{"formula": "Cu2ScSi2", "sg": "I4/mmm", "case": "Ti(Sc), substitution level 1/5", "xc": "DFT (LDA)", "remark": "doubtful: it includes the strain energy of another functional's geometry", "substitution energy E_sub [eV]": 1.2}
{"formula": "indium(II) sulfide", "sg": "Pnnm", "case": "I(S), substitution level 1/16", "xc": "r²SCAN+rVV10", "substitution energy E_sub [eV]": 1.3}
{"formula": "Ag2SnSe2Te", "sg": "Cm", "case": "Bi substituting for Te, 1 in 6", "xc": "r²SCAN+D3(BJ)-ATM+SOC", "remark": "doubtful: it includes the strain energy of another functional's geometry", "substitution energy E_sub [eV]": 0.8}
{"formula": "CuAgScY", "sg": "P4mm", "case": "Pd(Cu), substitution level 1/8", "xc": "r²SCAN+SOC", "remark": "doubtful: it includes the strain energy of another functional's geometry", "substitution energy E_sub [eV]": -1.3}
{"formula": "ScGaN2", "sg": "P3m1", "case": "Si substituting for Ga, 1 in 9", "xc": "SevenNet-0 (machine-learned potential)", "substitution energy E_sub [eV]": -1.6}
{"formula": "Rh2NiZn3", "sg": "P-3m1", "case": "Ga substituting for Zn (next to 1 Ni, 7 Rh and 6 Zn), 1 in 18", "xc": "DFT (PBEsol)", "substitution energy E_sub [eV]": -1.0}
{"formula": "Cu2ScMg", "sg": "P4/mmm", "case": "Au(Cu), substitution level 1/16", "xc": "DFT (PBEsol)", "substitution energy E_sub [eV]": -1.2}
{"formula": "rock-salt SnSe", "sg": "Fm-3m", "case": "Cu substituting for Sn, 1 in 16", "xc": "SevenNet-l3i5 (machine-learned potential)", "substitution energy E_sub [eV]": 0.5}
{"formula": "Mo2SSeTe2", "sg": "P1", "case": "I(Se), substitution level 1/6", "xc": "PET-OMat-S (machine-learned potential)", "remark": "doubtful: it includes the strain energy of another functional's geometry", "substitution energy E_sub [eV]": 1.3}
{"formula": "chalcopyrite copper indium disulfide", "case": "Sr(In), substitution level 1/8", "xc": "GAM", "remark": "doubtful: it includes the strain energy of another functional's geometry", "substitution energy E_sub [eV]": -1.2}
{"formula": "carbon", "sg": "R-3m", "case": "P(C) (site 1 of 2), substitution level 1/64", "xc": "DFT (LDA)", "remark": "doubtful: it includes the strain energy of another functional's geometry", "substitution energy E_sub [eV]": 3.3}
{"formula": "Sn2In3AuNi6", "sg": "Pmm2", "case": "Si(Sn) (site 1 of 2), substitution level 1/4", "xc": "DFT (PBEsol)", "substitution energy E_sub [eV]": 0.0}